With optB88-vdW//rev-vdW-DF2, we obtain for the ALD surface step RhCl(CO)2* + B* → Rh(CO)2* + BCl* on Rh(211) with 10.3 nm⁻² of preadsorbed B (A = 1.07 nm²) (remark: the same calculation in rev-vdW-DF2 missed its lab check on clean surfaces' barriers; the surface itself rearranges; the clean surface was searched harder than the layer) an energy of the transition state less that on the clean surface, both relative to the gas of 0.89 eV. Calculations on HfO2:(Gd,F) in the polar Pca2₁ phase, 12.5% cation-site Gd and 6.25% anion-site F (cell and ions relaxed to zero stress, single Hf28Gd4O60F4 SQS cell, single-domain state, 1 along the long axis, 3 along P measured from the fluorite phase) with r²SCAN+rVV10 (remark: not checked against measurements) yield a piezoelectric constant e33 of -1.24 C/m², a piezoelectric constant e31 of -1.10 C/m², a piezoelectric constant e32 of -1.16 C/m², a piezoelectric constant e15 of -0.14 C/m² and a piezoelectric constant e24 of 0.65 C/m². Calculations on the cleavage of the Si–O bond by aqueous H2PO4⁻ in the Si(OSiH3)3-OSiH3 cluster model of SiO2 (3 additional explicit H₂O, etchant at 1 mol L⁻¹, associative reaction path) with B3LYP-D4/C-PCM (remark: this method missed its lab check) yield a Gibbs energy rise at 25 °C (between the two points that set ωB97M-V's barrier) of 68.4 kJ/mol. With HSE06 on r²SCAN geometries, we obtain for an O atom (bonded to 2 In, 1 Ga and 1 Zn; 2.78 Å from the defect) at an O vacancy holding two H (charge 0; as two H on metals; the missing O was bonded to 2 In and 2 Zn; nearest metals In at 2.0 Å, Zn at 2.0 Å, Zn at 2.2 Å, In at 2.7 Å and Ga at 3.3 Å) in a-InGaZnO4 model prepared by cooling at 3 K/ps (remark: such values missed their lab check; a learned potential made the glass) a quadrupole coupling C_Q of ¹⁷O of -3.08 MHz. With r²SCAN on r²SCAN+rVV10 geometries, we obtain for a surface Ga atom (bonded to 3 As, and to O of the adsorbate; 0.4 Å below the adsorbate-free surface's top heavy atom; one of 3 alike) beside reacted N2O (split into N2 (with no bond to the surface) and O (on Ga)) on clean GaAs(110) surface (adsorbed at an areal density of 0.74/nm²) (remark: other products may be lower) a Bader charge of Ga (ground state) of 0.89 e, a Bader charge of Ga (with the core hole, counting its charge) of 0.84 e and a range of the initial-state Ga 2p3/2 shifts over the like atoms (highest less lowest) of 0.33 eV. With r²SCAN, we obtain for Mo5Si3 [I4/mcm] (structure type W5Si3, tensile axis ∥ [001], other σij = 0) (remark: past the first instability in r2SCAN) a distance between the Mo-Mo neighbours that the load stretches most (at 25% tensile strain) of 3.059 Å, a distance between the Mo-Mo neighbours that the load stretches most (at 27.5% tensile strain) of 3.120 Å, a distance between the Mo-Mo neighbours that the load stretches most (at 30% tensile strain) of 3.181 Å, a distance between the Mo-Mo neighbours that the load stretches most (at 32.5% tensile strain) of 3.242 Å, a distance between the Mo-Mo neighbours that the load stretches most (at 35% tensile strain) of 3.304 Å and a distance between the Mo-Mo neighbours that the load stretches most (at 37.5% tensile strain) of 3.365 Å. With r²SCAN, we obtain for C on O's site next to Y on Zr's site in monoclinic ZrO2 [P21/c] (charge +2, at a 3-fold site of O, C1 symmetry, local vibrational mode: the highest of 2, mainly a stretch of O-C) (remark: its lab check passed, but had no case like this) a harmonic wavenumber of 1074 cm-1, a harmonic wavenumber (¹³C in place of ¹²C at the defect's C) of 1048 cm-1 and a harmonic wavenumber (¹⁸O in place of ¹⁶O at an O 1.37 Å from the defect's C) of 1053 cm-1. Calculations on Sb_C in diamond (C) (charge 0, spin 1/2, about C3v symmetry, nucleus: C with 4 C at 1.53 to 1.55 Å, 4.39 Å from the atom with the most spin, mean of 3 alike) with HSE06 (remark: the cell is far too small for this state) yield a principal ¹³C hyperfine value (smallest in size) of 39.1 MHz, a principal ¹³C hyperfine value (middle in size) of 39.2 MHz, a principal ¹³C hyperfine value (largest in size) of 40.5 MHz and a core-polarization part of the isotropic ¹³C hyperfine coupling of 0.92 MHz. With r²SCAN+rVV10, we obtain for the band of the bend of OH bonded to Si (mixed with the motion of the slab's own bonds; Si-O stretch of OH bonded to Si; the 2nd highest in wavenumber of 3 such; one mode per cell) at the reacting site before the step O-H* + SiMe2(NMe2)2 → O-SiMe(NMe2)2* + CH4 on amorphous SiO2 with 4.1 OH/nm² (simulation cell of 1.5 nm²) (remark: such values missed their lab check in r2SCAN+rVV10; one small patch, and a learned potential made the glass; less sure, as it couples to atoms that were held) a harmonic wavenumber of 870 cm-1. With HSE06 ΔSCF on r²SCAN+rVV10 geometries, we obtain for a C atom (bonded to 3 H and N; one of 4 alike) of intact adsorbed Zr(NEtMe)4 on bare (0001) surface of α-Al2O3 (adsorbed at an areal density of 0.73/nm²) (remark: not checked against measurements) a core-level C 1s binding-energy shift (relative to C bonded to 3 H and N in gaseous Zr(NEtMe)4, a mean over 4 such atoms) of -0.28 eV. With r²SCAN, we obtain for a Zn atom (bonded to 4 O; 3.86 Å from the defect) at an O vacancy holding two H (charge 0; as two H on metals; the missing O was bonded to 3 In and 1 Zn; nearest metals In at 2.0 Å, In at 2.1 Å, Zn at 2.5 Å, In at 2.6 Å and Zn at 3.2 Å) in amorphous In-Ga-Zn-O (In:Ga:Zn = 2:1:3) (remark: not checked against measurements; a learned potential made the glass; with the core hole its sign may differ) an initial-state Zn 1s binding-energy shift (relative to its element's mean in the defect-free film) of -0.21 eV and an initial-state Zn 1s binding-energy shift (relative to the same atom without the defect) of -0.02 eV. Calculations on a C atom (bonded to 3 H and C; C-C 1.52 Å) of intact adsorbed ZnEt2 on clean β-Si3N4(10-10) slab (adsorbed at an areal density of 0.76/nm²) with PBEsol ΔSCF on r²SCAN+rVV10 geometries (remark: not checked against measurements; at best metastable, as a reacted form is lower) yield a core-level C 1s binding-energy shift (relative to C bonded to 3 H and C in gaseous ZnEt2) of -0.50 eV. Calculations on a Si atom (bonded to 3 Si at 2.35 to 2.37 Å and 1 Ge at 2.40 Å; 2.4 Å from the defect's centre; 7.6 Å into the Si0.75Ge0.25 from the other interface) at interstitial H (charge -1; 7.7 Å into the Si0.75Ge0.25 from the interface) in a stack of pseudomorphic Si on Si0.75Ge0.25(001) with r²SCAN ΔSCF on HSE06 geometries (remark: atoms' shifts narrowly missed their lab check; one small model of the interface; the frozen core made Si's shifts 12% too large in test molecules) yield a core-level Si 2p binding-energy shift (relative to the same atom without the defect) of -0.32 eV. Calculations on a B_Al-B_Al pair in wurtzite AlN (charge -1, spin 1/2, about C1 symmetry, nucleus: Al with 4 N at 1.89 to 1.92 Å, 3.1 Å from the atom with the most spin) with r²SCAN on HSE06 geometries (remark: this charge is never the stable one) yield a quadrupole coupling eQVzz/h of ²⁷Al of 2.13 MHz and a net spin on the atom (in its Voronoi cell) of 0.015 electrons. With RPBE on r²SCAN geometries, we obtain for dissolved Al in HfC [Fm-3m] (rich limits from the elemental reference phases or the onset of spontaneous vacancy formation, neglecting secondary compound phases) (remark: the same calculation in r2SCAN missed its lab check; this route is in doubt) an equilibrium activation energy of diffusion by Hf vacancies, from its most stable site (Hf-rich) of 10.89 eV and an equilibrium activation energy of diffusion by Hf vacancies, from its most stable site (C-rich) of 9.77 eV. With HSE06, we obtain for a Si_Ga-Be_Ga pair in monoclinic Ga2O3 (charge +1, spin 1/2, on the Ga site with 4 O at a mean 1.84 Å and the Ga site with 4 O at a mean 1.84 Å, about Cs symmetry, nucleus: Ga with 6 O at 1.90 to 2.06 Å, 2.06 Å from the atom with the most spin, mean of 2 alike) (remark: the isotropic part lacks core polarization) an isotropic ⁶⁹Ga hyperfine coupling a of -56.7 MHz and an axial ⁶⁹Ga hyperfine coupling b (A∥ = a + 2b) of -0.91 MHz. With r²SCAN ΔSCF, we obtain for a Ga atom (neighbours O at 1.88, 1.90 and 1.90 Å; H at 1.53 Å; nearest metal Ga at 3.06 Å; 1.53 Å from the defect) at interstitial H (charge -1; as H on metal; nearest metals Ga at 1.5 Å, Ga at 2.4 Å, Ga at 2.8 Å, Ga at 3.1 Å and Ga at 3.3 Å) in amorphous In-Ga-Zn-O (In:Ga:Zn = 2:3:1) (remark: not checked against measurements; a learned potential made the glass; usually not the lowest form at this charge; includes a lasting rearrangement of the glass; without the cell's charged background, about 0.2 eV higher per unit of positive charge) a core-level Ga 2p binding-energy shift (relative to its element's mean in the defect-free film) of -0.02 eV. Calculations on interstitial H near the interface of nitrided SiO2 on Si0.75Ge0.25(110) strained to Si (0.5 Å into the amorphous SiO2 from interface 1, bonded to 1 N at charge +1, bonded to 1 Si at charge -1) with TASK (remark: one site in one model; shallow levels aren't counted) yield a stable charge with the Fermi level at the VBM of Si0.75Ge0.25 of 1 e and a stable charge with the Fermi level at the CBM of Si0.75Ge0.25 of -1 e. Calculations on an O atom (bonded to 2 Ga and 1 Zn at 1.86 to 1.95 Å) (the lower in coupling of 2 such) in amorphous Ga-Zn oxide (Ga:Zn = 2:1) (defect-free, quenched sample 5) with LAK on r²SCAN geometries (remark: such values missed their lab check; a learned potential made the glass) yield a quadrupole coupling C_Q of ¹⁷O of 5.25 MHz. Calculations on Si on C's site near the interface of SiO2 on 4H-SiC(1-100) (2.1 Å into the 4H-SiC from interface 2, at a site bonded to 4 Si) with HISS (remark: one site in one model; includes a wider rearrangement of the stack; its depth differs with its charge; the same calculation in HSE06 missed its lab check) yield an effective correlation energy U (charge +2) of 1.24 eV and an effective correlation energy U (charge +1) of -0.88 eV. With r²SCAN with semicore states, we obtain for an O atom (bonded to 1 In and 2 Ga at 1.86 to 2.15 Å) (the higher in coupling of 2 such) in indium gallium oxide (amorphous, 1 In per 1 Ga) (no defects, quench #6) (remark: such values missed their lab check; a learned potential made the glass) a quadrupole coupling C_Q of ¹⁷O of 5.26 MHz. Calculations on an O vacancy (charge 0; 0.4 Å into the Si0.5Ge0.5 from the interface; nearest its centre are Si at 1.4 Å, Si at 1.4 Å and O at 2.5 Å) in a stack of SiO2 on Si0.5Ge0.5(001) strained to Si with PBEsol on HSE06 geometries (remark: atoms' shifts narrowly missed their lab check; one small model of the interface; the alloy is an ordered stand-in) yield an initial-state Si 2p binding-energy shift caused by the defect (mean over 2 atoms 4.1 Å from the defect's centre, the higher in value of 2 sorts there) of 0.10 eV and an initial-state Ge 2p binding-energy shift caused by the defect (one atom 4.2 Å from the defect's centre) of -0.02 eV. Calculations on CF2 on an unpassivated rutile GeO2(110) surface (molecular adsorption, coverage 0.93 nm⁻²) with RPBE-D3//r²SCAN+rVV10 (remark: not checked against measurements; depends on the slab's thickness) yield an adsorption energy (negative if bound) of -1.68 eV. Calculations on the post-reaction complex for the gas-phase ligand metathesis Ti(CH3)Cl3 + AlI3 → Ti(CH3)Cl2I + AlClI2 (in the singlet electronic state) with ωB97X-D3(BJ) yield an entropy at 298 K and 1 bar relative to the separated reactants of -172.5 J/(mol K), a Cl-Al distance (additional bond between the two reactants) of 2.23 Å, a Cl-Al Mayer bond order (additional bond between the two reactants) of 0.73 and a total Hirshfeld charge on the first reactant's atoms of 0.05 e. Calculations on NH2NH adsorbed on Mo(321) precovered with 1.2 C6H6 per nm² (1.67 nm² cell) with r²SCAN+rVV10//rev-vdW-DF2 (remark: the same calculation in rev-vdW-DF2 missed its lab check on clean surfaces) yield a formation energy (against NH3(g) and H2(g)) of -0.21 eV. With ωB97M-V//r²SCAN+rVV10, we obtain for the etch step (*Ge)2(*SiF)GeF + HF(g) → (*Ge)2GeF2 + *SiHF (HF breaking the Ge-Si dimer bond) on Si0.5Ge0.5(100)-(2×1) slab with every dimer atom bonded to a single F (cell area 1.22 nm²) (remark: r2SCAN+rVV10 missed its lab check on barriers; one random arrangement of the alloy) an activation barrier (from the adsorbed state) of 1.85 eV. Calculations on interstitial O2 in amorphous Ga-Zn-O (Ga:Zn = 5:1) (adjacent to a void, where the charge 0 state is a triplet O2 molecule with no metal bound to either O, Fermi energy at the conduction band edge, relative to gaseous O2) with r²SCAN (remark: a learned potential made the glass; not checked against measurements, and a related check on crystals missed; without dispersion; one site in one model) yield a formation energy (charge 0) of 0.74 eV, a formation energy (charge -1) of -0.17 eV and a formation energy (charge -2) of -0.78 eV. With rev-vdW-DF2, we obtain for an adlayer of Cp on Mo/Si-terminated tetragonal MoSi2(110) (A = 1.61 nm²) (remark: not checked against measurements) a mean formation energy per adsorbate (0.6 per nm², against CH4(g) and H2(g)) of 4.85 eV, a mean formation energy per adsorbate (1.2 per nm², against CH4(g) and H2(g)) of 4.85 eV, a mean formation energy per adsorbate (1.9 per nm², against CH4(g) and H2(g)) of 4.95 eV, a mean formation energy per adsorbate (2.5 per nm², against CH4(g) and H2(g)) of 5.00 eV, a mean formation energy per adsorbate (3.1 per nm², against CH4(g) and H2(g)) of 5.16 eV and a mean formation energy per adsorbate (3.7 per nm², against CH4(g) and H2(g)) of 5.36 eV. With rev-vdW-DF2, we obtain for atomic H adsorbed on Si-terminated IrSi(011) (axes b < a < c) precovered with 8.9 CH3 per nm² (A = 1.57 nm²) (remark: the layer has a lower arrangement that the search missed) a shortest bond from adsorbate H to surface Ir of 1.60 Å. With RPBE on rescaled rev-vdW-DF2 geometries, we obtain for a substitutional palladium impurity on a host site 4.6 Å below the stepped (211) face of iridium (remark: the same calculation in rev-vdW-DF2 missed its lab check on pure metals) a substitution energy (Pd taken from solid Pd, Ir returned to solid Ir) of 0.48 eV. With binary-encounter-Bethe (BEB) theory on G0W0 levels//ωB97X-D3(BJ), we obtain for gaseous AlCl(OSiMe3) (name: chloro(trimethylsiloxo)aluminium) (remark: not checked against measurements) a total electron-impact ionization cross section at 10 eV of 0.163 Å², a total electron-impact ionization cross section at 12 eV of 0.719 Å², a total electron-impact ionization cross section at 15 eV of 3.01 Å², a total electron-impact ionization cross section at 20 eV of 8.12 Å², a total electron-impact ionization cross section at 30 eV of 14.9 Å² and a total electron-impact ionization cross section at 50 eV of 20.0 Å². Calculations on randomly placed S atoms on Al sites in Al3Sc [Pm-3m] (2.9 defects per 100 lattice sites, i.e. 4% of the Al sublattice) with PBEsol yield a typical distance from S to the nearest S of 4.70 Å, a typical distance from S to the nearest Sc of 2.76 Å, a typical distance from S to the nearest Al of 2.57 Å, a typical distance from Sc to the nearest Sc of 4.04 Å, a typical distance from Sc to the nearest Al of 2.85 Å and a typical distance from Al to the nearest Al of 2.85 Å.